r2SCAN+rVV10 gives Ia-3 Sc2O3(100) on F-43m BP(100) a shortest nearest-neighbour distance across the interface of 1.33 Å and an interface dipole (ID) of -2.85 eV.
r2SCAN+rVV10 predicts that SrSn(010) [Cmcm] grown on CaSb2O6(10-11) [P-31m] (remark: this method failed a lab check: work of separation) has a work per unit area to separate the interface into two free surfaces of 1.79 J m-2.
r2SCAN gives the a-HfO2/crystalline TaTiC2 interface (remark: a learned potential made the glass; this method failed its lab check) an EWF of 3.966 eV.
r2SCAN+rVV10 with HSE06 band edges gives Pd4S(100) [P-421c]/Sb2S3(100) [Pnma] (remark: this method failed a lab check: a barrier's change between two metals on one substrate) an electron barrier height of 0.94 eV and a hole barrier height of 0.85 eV.